Compound & Space group & System & Theory & Spin polarization near the Fermi level [%] & Cell spin magnetic moment [μ_B] & Largest local spin magnetic moment μ_spin [μ_B] \\
\hline
Co3GeSnS2 & R-3m & Sb substituting for Ge, 1 in 4 & PBEsol & 7.54 & 2.349 & 0.202 \\